DFT results

ordered Ga₀.₂Al₀.₈Sb in R3m, no. 160 (window: 150 450) was studied in HSE06 (remark: with a line 92% as strong at 319 cm⁻¹), where its strongest Raman line between 150 and 450 cm⁻¹ in HSE06 equals 216 cm⁻¹.